Computed values

When an isolated system of one neutral indium atom and one neutral bismuth atom (lowest state found, a positive value means Bi is the positive end of the dipole) is calculated with scalar-relativistic r2SCAN, the dipole moment at R = 2.6 Å is -1.47 D.

We ran scalar-relativistic r2SCAN on an isolated pair of neutral Rh and Ta atoms (lowest electronic state found, positive if the Ta end is positive) and found that its dipole moment at R = 0.35 Å is 2.56 D, its dipole moment at R = 0.4 Å is -1.31 D, its dipole moment at R = 0.45 Å is -2.59 D, its dipole moment at R = 0.5 Å is 1.10 D, its dipole moment at R = 0.6 Å is 0.92 D and its dipole moment at R = 0.7 Å is 0.39 D.

We ran ωB97M-V without VV10//ωB97X-D3(BJ) on gaseous Ge(NMe2)2 (name: bis(dimethylamido)germanium) and found that its permanent dipole moment (PDM) is 0.94 D.

When an isolated system of one neutral zinc atom and one neutral arsenic atom (lowest state found, a positive value means As is the positive end of the dipole) is calculated with scalar-relativistic r2SCAN, the dipole moment at R = 0.25 Å is 3.34 D, the dipole moment at R = 0.3 Å is 2.66 D, the dipole moment at R = 0.35 Å is 0.42 D, the dipole moment at R = 0.4 Å is 0.56 D, the dipole moment at R = 0.45 Å is 2.03 D and the dipole moment at R = 0.5 Å is 2.05 D.

We ran scalar-relativistic r2SCAN on an isolated system of one neutral antimony atom and one neutral platinum atom (lowest state found, a positive value means Pt is the positive end of the dipole) and found that its dipole moment at R = 1.5 Å is -0.47 D, its dipole moment at R = 1.6 Å is -0.25 D, its dipole moment at R = 1.8 Å is -0.15 D, its dipole moment at R = 2 Å is -0.30 D and its dipole moment at R = 2.2 Å is -0.58 D.

We ran ωB97X-D3(BJ) on gaseous Si(OCH3)(OSiH3)3 and found that its electric dipole magnitude is 1.13 D.

We ran ωB97X-D3(BJ) on gaseous IrH3(CO)3 and found that its electric dipole magnitude is 1.69 D.

We ran scalar-relativistic r2SCAN on an isolated system of one neutral chromium atom and one neutral tantalum atom (lowest state found, a positive value means Ta is the positive end of the dipole) and found that its dipole moment at R = 0.7 Å is 3.00 D, its dipole moment at R = 0.8 Å is -0.92 D, its dipole moment at R = 0.9 Å is -1.19 D, its dipole moment at R = 1 Å is -1.17 D, its dipole moment at R = 1.1 Å is -1.21 D and its dipole moment at R = 1.2 Å is -1.33 D.

We ran ωB97M-V without VV10//ωB97X-D3(BJ) on gaseous Ru(CO)3(PF3) (name: tricarbonyl(trifluorophosphine)ruthenium) and found that its permanent dipole moment (PDM) is 1.71 D.

We ran PBE0-D3(BJ) on gaseous Pt(CO)3(PF3) and found that its dipole moment of the molecule, μ is 0.34 D, its orbital energy of the HOMO is -7.65 eV, its calculated E_LUMO − E_HOMO is 6.59 eV, its E_ZPE is 89.4 kJ mol⁻¹, its standard molar entropy at 298 K is 476 J/(mol K) and its ω of the strongest IR band (harmonic) is 2144 cm^-1.

When an isolated system of one neutral zinc atom and one neutral gallium atom (lowest state found, a positive value means Ga is the positive end of the dipole) is calculated with scalar-relativistic r2SCAN, the dipole moment at R = 0.25 Å is -0.55 D, the dipole moment at R = 0.3 Å is 0.08 D, the dipole moment at R = 0.35 Å is 0.00 D, the dipole moment at R = 0.4 Å is 0.03 D, the dipole moment at R = 0.45 Å is 0.31 D and the dipole moment at R = 0.5 Å is 0.87 D.

We ran scalar-relativistic r2SCAN on an isolated system of one neutral vanadium atom and one neutral nickel atom (lowest state found, a positive value means Ni is the positive end of the dipole) and found that its dipole moment at R = 0.5 Å is -2.48 D, its dipole moment at R = 0.6 Å is -2.49 D, its dipole moment at R = 0.7 Å is -3.22 D, its dipole moment at R = 0.8 Å is -3.61 D, its dipole moment at R = 0.9 Å is -3.18 D and its dipole moment at R = 1 Å is -3.35 D.

When gaseous TaCl5(SMe2) is calculated with PBE0-D3(BJ), the dipole moment of the molecule, μ is 4.78 D, the orbital energy of the HOMO is -8.15 eV, the calculated E_LUMO − E_HOMO is 4.95 eV, the E_ZPE is 222.2 kJ mol⁻¹, the standard molar entropy at 298 K is 519 J/(mol K) and the ω of the strongest IR band (harmonic) is 355 cm^-1.

When gaseous YCl2(SMe) (name: dichloro(methanethiolato)yttrium) is calculated with ωB97M-V without VV10//ωB97X-D3(BJ), the permanent dipole moment (PDM) is 1.82 D.

When gaseous Y(NH2) (name: amidoyttrium) is calculated with ωB97M-V without VV10//ωB97X-D3(BJ), the permanent dipole moment (PDM) is 0.09 D.

When an isolated system of one neutral chlorine atom and one neutral iron atom (lowest state found, a positive value means Fe is the positive end of the dipole) is calculated with scalar-relativistic r2SCAN, the dipole moment at R = 1.1 Å is 1.14 D, the dipole moment at R = 1.2 Å is 1.56 D, the dipole moment at R = 1.3 Å is 1.76 D, the dipole moment at R = 1.4 Å is 1.94 D, the dipole moment at R = 1.5 Å is 2.16 D and the dipole moment at R = 1.6 Å is 2.45 D.

We ran PBE0-D3(BJ) on gaseous Zn(NMe2)(OH) and found that its dipole moment of the molecule, μ is 1.69 D, its orbital energy of the HOMO is -5.89 eV, its calculated E_LUMO − E_HOMO is 5.07 eV, its E_ZPE is 247.7 kJ mol⁻¹, its standard molar entropy at 298 K is 364 J/(mol K) and its ω of the strongest IR band (harmonic) is 2956 cm^-1.

When gaseous Mg(O2CH) (name: (formato)magnesium) is calculated with ωB97M-V without VV10//ωB97X-D3(BJ), the permanent dipole moment (PDM) is 0.40 D.

When gaseous TaF5 is calculated with ωB97X-D3(BJ), the electric dipole magnitude is 0.01 D.

We ran scalar-relativistic r2SCAN on an isolated system of one neutral potassium atom and one neutral tellurium atom (lowest state found, a positive value means Te is the positive end of the dipole) and found that its dipole moment at R = 0.25 Å is 1.50 D, its dipole moment at R = 0.3 Å is 0.81 D, its dipole moment at R = 0.35 Å is 1.81 D, its dipole moment at R = 0.4 Å is -3.70 D, its dipole moment at R = 0.45 Å is -4.01 D and its dipole moment at R = 0.5 Å is -4.69 D.

We ran rev-vdW-DF2 on gaseous Ti(C12H23P)2Cl4 (C12H23P has SMILES C1CCC(PC2CCCCC2)CC1) (from the crystal with space group P21/c, 2 formula units per primitive cell) and found that its magnitude of the molecular dipole is 0.99 D, its mean Ti-Cl bond length is 2.298 Å and its mean Ti-P bond length is 2.649 Å.

When gaseous TiCpMe3 is calculated with PBE0-D3(BJ), the dipole moment of the molecule, μ is 1.08 D, the orbital energy of the HOMO is -7.24 eV, the calculated E_LUMO − E_HOMO is 5.95 eV, the E_ZPE is 493.4 kJ mol⁻¹, the standard molar entropy at 298 K is 468 J/(mol K) and the ω of the strongest IR band (harmonic) is 832 cm^-1.

We ran PBE0-D3(BJ) on gaseous Mo(O)Et4 and found that its dipole moment of the molecule, μ is 2.27 D, its orbital energy of the HOMO is -6.65 eV, its calculated E_LUMO − E_HOMO is 4.61 eV, its E_ZPE is 689.5 kJ mol⁻¹, its standard molar entropy at 298 K is 515 J/(mol K) and its ω of the strongest IR band (harmonic) is 1024 cm^-1.

When an isolated system of one neutral zinc atom and one neutral lead atom (lowest state found, a positive value means Pb is the positive end of the dipole) is calculated with scalar-relativistic r2SCAN, the dipole moment at R = 0.35 Å is -0.50 D, the dipole moment at R = 0.4 Å is -2.99 D, the dipole moment at R = 0.45 Å is -4.88 D, the dipole moment at R = 0.5 Å is -4.74 D, the dipole moment at R = 0.6 Å is -3.42 D and the dipole moment at R = 0.7 Å is -2.38 D.